Relaxed structures from a DFT study of these cases:
- an O vacancy with 2 N in place of 2 O beside it near the interface of amorphous HfO2 on amorphous Al2O3
- an O vacancy near the interface of amorphous HfO2 on amorphous Al2O3

They can include metastable forms and reference structures, such as a clean host or a free molecule. Learned potentials proposed many of the starting structures, and made any amorphous part.

A periodic cell (Al52Hf40N2O155, charge +5, net moment 1 μB), relaxed in HSE06:
249
Lattice="11 0 0 0 11 0 0 0 23.3476" pbc="T T T"
Al 3.315 7.133 0.006
O 0.748 4.477 0.121
Hf 0.08 6.515 0.201
Hf 1.175 9.425 0.337
Hf 4.66 2.236 0.412
O 9.663 3.099 0.51
O 3.772 5.412 0.514
O 2.405 0.097 0.587
O 7.171 7.224 0.647
Hf 8.157 1.868 0.794
Hf 8.109 8.916 1.027
Hf 4.5 9.963 0.987
O 10.13 8.223 1.136
O 1.808 7.558 1.161
O 4.422 7.774 1.341
O 8.567 0 1.444
O 7.484 4.919 1.521
O 0.917 1.845 1.65
Hf 5.391 5.737 1.749
O 6.339 9.789 1.685
O 5.056 3.691 1.944
O 4.417 1.075 2.007
O 10.257 5.683 2.028
Hf 0.078 3.687 2.066
O 0.933 9.731 2.391
Hf 2.248 0.584 2.724
O 7.078 1.813 2.682
O 1.754 4.296 2.793
O 3.497 9.859 2.773
Hf 2.963 7.918 3.035
Hf 10.738 8.109 3.129
O 8.424 9.007 3.095
Hf 8.499 5.281 3.19
Hf 7.392 10.874 3.227
O 4.046 6.25 3.388
O 9.571 3.497 3.503
O 6.671 6.433 3.464
Hf 5.156 2.477 3.6
O 1.31 7.007 3.577
O 3.335 1.765 4.058
O 9.363 6.941 4.221
O 8.902 0.56 4.399
O 1.13 0.763 4.393
Hf 2.562 5.009 4.377
O 4.529 4.133 4.511
O 7.302 4.222 4.532
O 6.178 9.814 4.523
Hf 7.332 8.056 4.621
O 10.757 9.028 4.94
Hf 8.375 2.513 4.991
O 6.389 1.737 5.219
O 3.067 8.294 5.213
Hf 5.723 5.591 5.302
Hf 10.624 0.013 5.395
O 1.712 3.472 5.438
O 5.607 7.61 5.643
O 1.351 5.941 5.787
Hf 2.477 1.606 5.989
O 8.382 9.059 5.998
Hf 4.644 9.373 5.977
O 4.099 0.288 6.082
O 10.176 1.957 6.113
O 7.821 6.51 6.053
Hf 9.913 7.526 6.231
O 3.855 5.68 6.423
O 4.128 2.756 6.728
O 10.08 5.572 6.782
O 1.36 10.985 6.784
O 8.231 3.222 6.911
Hf 2.487 7.198 6.894
Hf 0.757 4.31 7.002
Hf 5.593 1.352 7.144
O 6.167 4.977 7.193
O 0.659 8.098 7.327
O 9.883 10.604 7.388
Hf 8.185 5.115 7.453
O 7.668 0.861 7.642
O 5.854 10.133 7.614
O 1.633 2.514 7.786
O 3.589 8.758 7.816
Hf 7.945 9.841 7.791
Hf 9.452 1.753 8.018
Hf 4.444 4.308 7.968
O 8.971 7.944 8.109
O 1.897 5.442 8.286
Hf 0.658 9.913 8.293
O 10.32 3.652 8.367
O 3.932 0.964 8.74
O 5.823 2.829 8.66
O 0.009 0.772 9.273
O 8.584 5.527 9.421
Hf 4.272 10.066 9.366
O 4.319 5.859 9.491
Hf 1.993 1.677 9.609
O 3.384 3.449 9.617
O 2.111 10.412 9.685
O 8.634 10.158 9.785
Hf 9.507 7.468 9.949
O 5.851 8.647 9.989
O 0.103 8.729 10.001
O 9.111 2.264 10.122
Hf 9.849 4.143 10.208
Hf 2.419 5.249 10.234
Hf 5.012 2.215 10.403
O 5.752 0.238 10.474
O 2.38 7.266 10.479
O 0.977 3.729 10.572
O 10.63 6.034 10.912
Hf 4.557 7.313 10.855
Hf 10.031 0.518 11.099
Hf 7.128 9.915 11.116
O 3.308 1.431 11.202
O 3.709 9.187 11.21
O 8.258 7.96 11.32
Hf 1.613 8.967 11.41
O 0.844 1.447 11.669
O 5.257 3.643 11.651
O 8.152 0.53 11.98
O 6.014 6.521 12.122
O 3.486 5.744 12.167
O 10.871 10.05 12.234
Al 0.839 3.169 12.283
N 9.948 3.487 12.347
Al 5.199 5.005 12.722
Al 10.787 6.198 12.668
Al 2.691 1.148 12.793
Al 7.466 7.352 12.825
O 1.046 7.465 12.868
O 6.96 9.116 12.982
O 0.884 4.869 13.103
O 9.013 6.178 13.223
O 2.136 10.406 13.245
O 8.992 3.338 13.28
O 2.154 2.786 13.429
Al 8.19 1.462 13.462
Al 2.524 6.594 13.513
O 4.298 0.65 13.59
O 6.721 2.628 13.616
O 9.921 1.048 13.784
N 6.549 4.047 13.899
O 3.548 8.035 13.884
Al 0.323 10.647 13.904
Al 8.232 4.814 14.075
Al 3.696 9.923 14.232
Al 5.582 1.489 14.414
O 4.71 5.608 14.418
O 7.046 0.47 14.539
O 6.939 7.099 14.63
Al 6.884 9.711 14.621
Al 1.632 4.072 14.716
Al 4.954 7.399 14.902
O 1.04 0.989 15.064
O 2.175 5.773 15.07
O 5.255 9.284 15.05
Al 10.61 2.001 15.155
O 10.726 9.637 15.216
O 10.904 3.743 15.309
Al 5.431 4.337 15.398
O 5.101 2.575 15.73
O 8.179 9.181 15.675
O 8.494 5.035 15.8
O 3.356 10.799 15.788
Al 8.209 7.383 15.928
O 2.442 3.14 16.022
Al 2.418 1.293 16.096
O 9.974 7.035 16.101
O 9.618 1.244 16.347
Al 10.288 5.148 16.44
Al 9.3 10.395 16.423
Al 0.053 8.424 16.49
O 4.326 7.165 16.556
Al 2.4 6.254 16.811
O 5.902 4.838 17.013
O 1.638 7.898 17.128
Al 4.285 10.305 17.233
O 0.789 5.479 17.29
O 7.274 2.817 17.444
Al 7.692 4.668 17.417
Al 5.556 2.256 17.46
O 7.368 7.055 17.451
O 10.354 9.646 17.639
O 8.043 10.979 17.648
O 5.433 0.568 17.718
Al 8.552 1.649 17.663
Al 5.6 7.497 17.745
O 2.683 1.504 17.788
Al 2.599 3.356 17.822
O 9.614 4.399 17.946
O 3.247 5.12 17.92
O 5.501 9.207 17.903
O 2.858 10.048 18.242
O 4.436 3.125 18.552
Al 4.935 4.931 18.569
Al 6.751 10.302 18.64
Al 2.062 8.6 18.716
O 1.179 3.49 18.898
Al 0.217 5.013 18.995
O 7.65 5.119 19.143
O 9.184 2.076 19.203
O 5.345 6.564 19.182
Al 10.683 10.354 19.245
Al 2.653 0.487 19.332
Al 7.983 6.988 19.3
O 7.548 8.86 19.439
O 0.829 0.644 19.491
O 9.701 6.927 19.497
Al 8.85 3.856 19.656
O 0.664 8.98 19.707
O 1.125 6.264 19.914
O 3.071 7.896 19.937
O 6.724 0.418 20.136
Al 0.946 2.3 20.196
O 5.349 4.442 20.341
O 2.696 1.972 20.35
O 9.446 10.775 20.39
Al 3.944 3.179 20.454
O 10.341 4.225 20.534
Al 10.987 7.537 20.456
O 3.791 10.624 20.525
Al 8.273 1.277 20.568
Al 2.687 6.296 20.776
O 7.859 3.057 20.916
Al 5.734 6.11 21.019
O 7.273 7.008 21.038
O 2.957 4.518 21.117
Al 3.981 8.869 21.148
Al 7.246 8.766 21.167
Al 5.289 0.282 21.265
O 5.064 2.229 21.443
O 5.656 9.371 21.545
Al 6.377 3.494 21.665
O 4.316 6.96 21.723
O 0.433 2.367 21.908
Al 9.566 10.636 22.129
O 0.098 8.056 22.166
O 8.517 1.025 22.33
Al 10.386 3.845 22.333
O 1.941 6.316 22.422
O 8.414 9.309 22.396
O 6.378 5.109 22.45
O 9.468 5.524 22.701
O 3.119 8.948 22.786
Al 2.501 4.527 22.894
O 0.111 10.92 22.877
O 5.113 0.362 23.031
O 2.793 2.754 23.224
Al 1.316 1.483 23.259
O 6.591 2.702 23.307
Al 7.804 5.736 23.275

A periodic cell (Al52Hf40N2O155, charge +4), relaxed in HSE06:
249
Lattice="11 0 0 0 11 0 0 0 23.3476" pbc="T T T"
Al 3.32 7.169 0.023
O 0.761 4.504 0.143
Hf 0.073 6.537 0.244
Hf 1.209 9.473 0.312
Hf 4.698 2.265 0.428
O 9.674 3.096 0.515
O 3.778 5.461 0.534
O 2.443 0.142 0.576
O 7.133 7.24 0.642
Hf 8.176 1.853 0.796
Hf 8.083 8.929 1.041
Hf 4.51 10.005 1.019
O 10.084 8.23 1.139
O 1.799 7.608 1.176
O 4.412 7.837 1.355
O 8.586 10.987 1.46
O 7.492 4.966 1.572
O 0.959 1.9 1.661
Hf 5.407 5.797 1.781
O 6.332 9.802 1.767
O 5.078 3.736 1.93
O 4.428 1.11 2.015
O 10.199 5.631 2.01
Hf 0.046 3.725 2.101
O 0.933 9.839 2.343
Hf 2.313 0.676 2.735
O 7.089 1.784 2.652
O 3.498 9.907 2.815
O 1.704 4.376 2.862
Hf 2.932 7.974 3.061
Hf 10.703 8.322 3.119
O 8.459 9.037 3.129
Hf 8.467 5.286 3.291
Hf 7.402 10.884 3.283
O 3.989 6.305 3.373
O 9.543 3.5 3.536
O 6.628 6.483 3.457
Hf 5.244 2.595 3.63
O 1.232 7.152 3.61
O 3.409 1.823 4.086
O 9.44 6.988 4.161
O 7.084 4.033 4.332
O 1.19 0.837 4.406
Hf 2.554 5.091 4.416
O 8.902 0.558 4.492
O 4.473 4.207 4.519
Hf 7.46 7.993 4.685
O 6.328 9.798 4.677
Hf 8.359 2.524 5.015
O 10.785 9.14 4.95
O 6.39 1.662 5.214
O 3.135 8.261 5.263
Hf 10.701 0.098 5.446
Hf 5.752 5.598 5.368
O 1.776 3.538 5.476
O 7.782 6.129 5.7
O 5.725 7.613 5.772
O 1.286 6.087 5.86
Hf 2.523 1.647 6.002
Hf 4.686 9.366 6.003
O 4.09 0.281 6.096
O 10.227 2.05 6.133
Hf 10.347 7.254 6.1
O 8.557 8.709 6.181
O 10.051 5.192 6.259
O 3.861 5.681 6.492
O 1.347 0.053 6.824
O 4.159 2.796 6.756
O 8.168 3.227 6.899
Hf 0.72 4.273 7.002
Hf 2.578 7.218 7.036
Hf 5.576 1.361 7.155
O 6.237 5.056 7.297
O 0.788 8.22 7.31
O 9.853 10.693 7.42
Hf 8.316 5.161 7.454
O 7.652 0.897 7.613
Hf 7.891 9.913 7.594
O 5.843 10.159 7.626
O 1.606 2.522 7.817
O 9.371 7.036 7.886
O 3.665 8.766 7.862
Hf 9.418 1.83 8.024
Hf 4.532 4.33 8.045
O 1.792 5.495 8.299
Hf 0.6 9.986 8.349
O 10.208 3.817 8.397
O 3.955 0.976 8.748
O 5.848 2.822 8.677
O 10.98 0.866 9.406
O 8.39 9.402 9.413
Hf 4.272 10.077 9.439
O 4.238 5.91 9.48
Hf 2.037 1.713 9.643
O 3.392 3.458 9.644
O 8.367 5.42 9.571
O 2.085 10.441 9.677
Hf 9.427 7.428 9.852
O 0.04 8.687 9.931
O 8.937 2.261 9.988
O 5.748 8.604 10.078
Hf 2.35 5.252 10.211
Hf 9.696 4.13 10.301
O 5.836 0.189 10.437
Hf 5.076 2.177 10.421
O 2.298 7.253 10.535
O 0.941 3.735 10.558
O 10.533 6.039 10.911
Hf 4.452 7.311 10.936
Hf 7.186 9.775 11.05
O 3.416 1.354 11.202
O 3.617 9.201 11.23
Hf 10.129 0.976 11.338
O 8.29 7.872 11.401
Hf 1.52 9.011 11.394
O 5.273 3.645 11.626
O 1.079 1.531 11.763
O 8.184 0.457 11.884
O 5.955 6.501 12.149
O 10.889 10.19 12.126
O 3.446 5.71 12.178
N 10.008 3.097 12.261
Al 0.883 3.321 12.315
Al 10.713 6.261 12.65
Al 5.173 4.978 12.728
Al 2.667 1.202 12.782
Al 7.418 7.29 12.838
O 0.941 7.548 12.878
O 6.887 9.08 12.927
O 0.909 5.007 13.09
O 8.983 6.079 13.246
O 2.11 10.391 13.248
Al 8.132 1.387 13.41
O 2.232 2.921 13.437
O 9.045 3.14 13.359
Al 2.394 6.564 13.471
O 4.235 0.658 13.629
O 6.67 2.567 13.561
O 9.884 0.911 13.745
N 6.58 3.993 13.873
O 3.493 7.985 13.854
Al 0.323 10.626 13.868
Al 8.32 4.647 14.064
Al 3.636 9.912 14.222
Al 5.555 1.456 14.416
O 4.732 5.564 14.435
O 7.005 0.41 14.489
O 6.898 7.163 14.646
Al 6.839 9.64 14.58
Al 1.67 4.09 14.758
Al 4.891 7.369 14.882
O 1.019 1.055 14.984
Al 10.545 2.035 15.025
O 5.192 9.272 15.028
O 2.181 5.791 15.089
O 10.741 9.632 15.201
O 10.919 3.77 15.276
Al 5.482 4.306 15.388
O 8.173 9.192 15.644
O 5.127 2.558 15.737
O 8.493 5.001 15.792
O 3.284 10.771 15.799
Al 8.196 7.393 15.913
Al 2.37 1.291 16.09
O 2.447 3.138 16.05
O 9.96 7.04 16.101
O 9.591 1.279 16.27
Al 10.291 5.152 16.432
Al 9.296 10.414 16.377
Al 0.049 8.43 16.488
O 4.296 7.156 16.557
Al 2.414 6.264 16.822
O 5.905 4.832 17.013
O 1.629 7.905 17.14
Al 4.266 10.295 17.216
O 0.788 5.489 17.295
Al 7.695 4.67 17.416
O 7.368 7.051 17.442
Al 5.562 2.25 17.467
O 7.278 2.818 17.463
Al 8.575 1.663 17.639
O 10.356 9.683 17.615
O 8.049 10.997 17.622
O 5.421 0.559 17.704
Al 5.594 7.489 17.727
O 2.661 1.492 17.789
Al 2.605 3.346 17.84
O 9.621 4.399 17.945
O 3.242 5.117 17.939
O 5.504 9.203 17.87
O 2.868 10.043 18.268
O 4.439 3.118 18.558
Al 4.935 4.93 18.569
Al 6.749 10.311 18.61
Al 2.055 8.602 18.727
O 1.18 3.497 18.91
Al 0.221 5.022 18.998
O 7.659 5.124 19.141
O 9.211 2.064 19.188
O 5.342 6.568 19.172
Al 10.681 10.363 19.238
Al 2.659 0.492 19.341
Al 7.985 6.996 19.289
O 7.556 8.879 19.416
O 0.833 0.645 19.517
O 9.703 6.936 19.498
Al 8.858 3.851 19.647
O 0.648 8.981 19.702
O 1.123 6.27 19.932
O 3.064 7.908 19.954
O 6.726 0.424 20.118
Al 0.951 2.308 20.207
O 5.35 4.453 20.346
O 2.705 1.987 20.35
O 9.445 10.764 20.392
Al 3.948 3.195 20.476
O 10.338 4.228 20.542
Al 10.981 7.542 20.473
O 3.796 10.644 20.543
Al 8.281 1.269 20.552
Al 2.687 6.311 20.796
O 7.853 3.04 20.881
Al 5.745 6.122 21.022
O 7.27 7.034 21.012
O 2.963 4.537 21.14
Al 7.255 8.786 21.148
Al 3.992 8.883 21.152
Al 5.306 0.291 21.274
O 5.074 2.241 21.458
O 5.668 9.388 21.531
Al 6.398 3.503 21.662
O 4.329 6.979 21.73
O 0.463 2.399 21.924
Al 9.571 10.633 22.135
O 0.095 8.075 22.179
O 8.522 1.024 22.322
Al 10.403 3.87 22.35
O 6.421 5.119 22.436
O 1.946 6.348 22.442
O 8.4 9.32 22.41
O 9.475 5.544 22.708
O 3.131 8.978 22.785
Al 2.516 4.564 22.921
O 0.12 10.947 22.87
O 5.173 0.373 23.051
O 2.83 2.793 23.239
Al 1.353 1.535 23.276
O 6.627 2.724 23.306
Al 7.818 5.738 23.323

A periodic cell (Al52Hf40N2O155, charge +3, net moment 1 μB), relaxed in HSE06:
249
Lattice="11 0 0 0 11 0 0 0 23.3476" pbc="T T T"
Al 3.341 7.159 0.011
O 0.774 4.495 0.136
Hf 0.084 6.527 0.241
Hf 1.218 9.461 0.3
Hf 4.714 2.261 0.424
O 9.685 3.081 0.493
O 3.792 5.454 0.534
O 2.446 0.131 0.571
O 7.144 7.24 0.623
Hf 8.186 1.839 0.774
Hf 8.085 8.927 1.026
Hf 4.508 10.003 1.012
O 10.088 8.225 1.14
O 1.814 7.601 1.162
O 4.418 7.834 1.357
O 8.599 10.986 1.462
O 7.483 4.977 1.569
O 0.967 1.901 1.654
O 6.337 9.809 1.748
Hf 5.398 5.798 1.802
O 5.077 3.738 1.938
O 4.413 1.117 2.015
O 10.193 5.621 2.004
Hf 0.04 3.724 2.102
O 0.94 9.833 2.336
O 7.068 1.78 2.636
Hf 2.305 0.678 2.741
O 3.5 9.912 2.813
O 1.681 4.382 2.89
Hf 2.912 7.984 3.056
Hf 10.678 8.352 3.13
O 8.446 9.04 3.126
Hf 8.461 5.297 3.284
Hf 7.402 10.892 3.273
O 3.963 6.314 3.381
O 9.532 3.507 3.537
O 6.618 6.495 3.467
Hf 5.226 2.602 3.642
O 1.206 7.177 3.6
O 3.391 1.832 4.097
O 9.419 7 4.171
O 7.085 4.063 4.34
O 1.159 0.861 4.402
Hf 2.533 5.109 4.446
O 8.871 0.59 4.51
O 4.463 4.221 4.533
Hf 7.435 8.015 4.7
O 6.3 9.826 4.66
Hf 8.335 2.556 5.048
O 10.746 9.18 4.953
O 6.364 1.709 5.248
O 3.104 8.302 5.262
Hf 5.731 5.623 5.396
Hf 10.674 0.138 5.466
O 1.743 3.565 5.503
O 7.744 6.177 5.747
O 5.685 7.645 5.763
O 1.244 6.122 5.862
Hf 2.492 1.679 6.026
Hf 4.657 9.408 6.004
O 4.062 0.325 6.131
Hf 10.312 7.286 6.119
O 10.192 2.09 6.166
O 8.514 8.758 6.197
O 10.007 5.222 6.276
O 3.821 5.717 6.491
O 1.307 0.097 6.827
O 4.12 2.837 6.789
O 8.119 3.258 6.925
Hf 0.66 4.294 7.026
Hf 2.535 7.267 7.038
Hf 5.547 1.416 7.202
O 6.195 5.086 7.326
O 0.756 8.275 7.306
O 9.811 10.74 7.442
Hf 8.287 5.191 7.502
Hf 7.859 9.956 7.633
O 5.813 10.208 7.629
O 7.613 0.943 7.693
O 1.562 2.556 7.846
O 9.341 7.074 7.898
O 3.637 8.811 7.858
Hf 9.388 1.879 8.083
Hf 4.48 4.376 8.079
O 1.739 5.536 8.287
O 10.135 3.866 8.432
Hf 0.549 10.047 8.38
O 5.794 2.882 8.743
O 3.943 1.044 8.793
Hf 4.235 10.142 9.441
O 10.921 0.927 9.453
O 4.175 5.965 9.477
O 8.323 9.426 9.451
O 8.311 5.491 9.608
Hf 1.931 1.806 9.716
O 3.339 3.534 9.69
O 2.046 10.515 9.676
Hf 9.371 7.477 9.867
O 10.988 8.735 9.905
O 8.894 2.298 10.051
O 5.71 8.666 10.064
Hf 2.248 5.33 10.21
Hf 9.632 4.183 10.401
O 5.78 0.245 10.499
Hf 4.997 2.211 10.473
O 0.892 3.777 10.548
O 2.256 7.341 10.48
O 10.534 6.111 10.88
Hf 4.399 7.402 10.897
Hf 7.143 9.822 11.127
O 3.309 1.428 11.246
O 3.582 9.273 11.224
Hf 1.47 9.093 11.384
Hf 10.013 1.095 11.452
O 8.283 7.905 11.47
O 0.963 1.633 11.845
O 5.215 3.657 11.754
O 8.126 0.446 12.012
O 3.341 5.803 12.14
O 5.888 6.513 12.098
O 10.87 10.246 12.067
Al 0.728 3.437 12.347
N 9.829 3.36 12.375
Al 4.928 5.098 12.611
Al 10.639 6.353 12.634
Al 2.552 1.299 12.849
Al 7.379 7.227 12.85
O 0.877 7.653 12.865
O 6.752 9.053 12.938
O 0.906 5.164 13.044
O 2.082 10.386 13.207
O 8.97 6.036 13.274
O 6.685 2.5 13.441
O 2.202 3.07 13.378
Al 2.268 6.602 13.456
O 4.164 0.693 13.63
O 9.914 0.805 13.737
Al 8.174 1.292 13.67
O 3.484 7.966 13.839
Al 0.326 10.627 13.846
N 6.88 3.775 13.863
Al 8.836 4.22 13.912
Al 3.587 9.92 14.197
Al 5.537 1.399 14.391
O 4.825 5.455 14.357
O 6.931 0.318 14.562
O 6.806 7.232 14.646
Al 6.817 9.517 14.641
O 1.049 1.157 14.833
O 8.743 2.626 14.78
Al 1.7 4.103 14.772
Al 4.877 7.337 14.86
Al 10.422 2.04 15.057
O 2.238 5.798 15.076
O 5.119 9.297 15.12
O 10.933 3.863 15.203
O 10.851 9.617 15.22
Al 5.657 4.269 15.313
O 8.253 9.09 15.593
O 5.21 2.563 15.673
O 8.493 5.159 15.739
Al 8.258 7.198 15.833
O 3.193 10.748 15.77
O 2.456 3.123 16.04
Al 2.309 1.276 16.068
O 10.069 7.019 16.06
Al 10.335 5.184 16.401
Al 9.373 10.306 16.395
O 9.939 1.078 16.47
O 4.341 7.077 16.534
Al 0.131 8.387 16.479
Al 2.474 6.229 16.824
O 5.978 4.795 16.958
O 1.708 7.871 17.143
Al 4.313 10.217 17.08
O 0.843 5.462 17.292
Al 5.636 2.21 17.408
O 7.353 2.77 17.445
Al 7.777 4.624 17.353
O 7.422 7.05 17.417
O 5.437 0.514 17.594
Al 8.68 1.611 17.572
O 8.069 10.961 17.552
Al 5.658 7.451 17.687
O 10.382 9.544 17.65
O 2.648 1.472 17.763
Al 2.642 3.314 17.825
O 5.533 9.159 17.846
O 9.669 4.361 17.891
O 3.294 5.074 17.941
O 2.949 10.012 18.228
O 4.506 3.069 18.512
Al 5.006 4.884 18.519
Al 6.77 10.287 18.552
Al 2.12 8.591 18.716
O 1.219 3.471 18.912
Al 0.257 4.991 18.981
O 7.704 5.094 19.086
O 5.388 6.529 19.133
O 9.237 2.033 19.165
Al 8.026 6.979 19.241
Al 10.725 10.317 19.224
Al 2.714 0.458 19.293
O 7.587 8.874 19.392
O 0.884 0.595 19.514
O 9.741 6.923 19.486
Al 8.88 3.813 19.607
O 0.723 8.959 19.718
O 1.157 6.234 19.93
O 3.114 7.875 19.942
O 6.736 0.408 20.071
Al 1.002 2.26 20.186
O 2.758 1.96 20.313
O 5.386 4.425 20.312
Al 3.992 3.176 20.443
O 9.479 10.741 20.37
Al 8.297 1.246 20.511
O 10.343 4.221 20.52
Al 0.025 7.518 20.458
O 3.825 10.617 20.53
Al 2.725 6.283 20.782
O 7.877 3.015 20.858
Al 5.778 6.103 20.98
O 7.301 7.016 20.972
O 3.009 4.512 21.139
Al 7.285 8.767 21.117
Al 4.029 8.863 21.14
Al 5.331 0.274 21.256
O 5.103 2.225 21.447
O 5.702 9.376 21.527
Al 6.426 3.486 21.639
O 4.368 6.959 21.722
O 0.496 2.388 21.902
Al 9.586 10.619 22.111
O 0.114 8.057 22.175
O 8.521 1 22.297
Al 10.42 3.86 22.324
O 6.452 5.104 22.399
O 1.972 6.332 22.429
O 8.419 9.304 22.396
O 9.488 5.535 22.707
O 3.153 8.966 22.774
Al 2.534 4.553 22.91
O 0.124 10.937 22.867
O 5.176 0.367 23.042
O 2.846 2.783 23.239
Al 1.367 1.53 23.27
O 6.641 2.725 23.3
Al 7.823 5.732 23.31
